{"formula": "KBiO2 (potassium bismuth oxide)", "sg": "R-3m, #166", "xc": "mBJ", "electron effective mass [m₀]": 0.45}